crystal; space group; case; functional; result
PdTaNbSe6; Cm, No. 8; +1.5% biaxial strain in the (001) plane; rVV10; cell volume per atom 23.6 A^3/atom
Ta2Mo2S7Se; P3m1, No. 156; +1.5% biaxial strain in the (0001) plane; PBE+D3(BJ); "cell length a 3.292 Å; lattice parameter c 24.09 Å; crystallographic density Dx 6.296 g/cm^3; average nearest-neighbor distance 2.455 Å; shortest Se–neighbor distance in the first coordination shell 2.539 Å; d_max from Se to its first coordination shell 2.539 Å"
PbCdS2; P3m1, No. 156; -; PBE+U; cell volume per atom 30.8 A^3/atom
ordered AlAs0.5P0.5; P-4m2, No. 115; -3% uniaxial strain along [001]; LDA; lowest zone-centre optic mode frequency (negative when imaginary) 113.4 cm-1
Ba3ZrTi2O9; Pmm2, No. 25; -; r2SCAN; "cell length a 4.077 Å; lattice constant b 12.10 Å; lattice parameter c 4.159 Å; crystallographic density Dx 6.012 g/cm^3; average nearest-neighbor distance 2.124 Å; shortest Ba–neighbor distance in the first coordination shell 2.802 Å"
Si2GeO6; C222; -; PBE+D3(BJ); conduction-band effective mass 0.54 mₑ
Sn3S5Se; P3m1, No. 156; -; GW (G0W0@PBE); calculated energy band gap 1.46 eV
Ti2RuFeO6; R3, No. 146; -; RPBE; E_form -1.90 eV/atom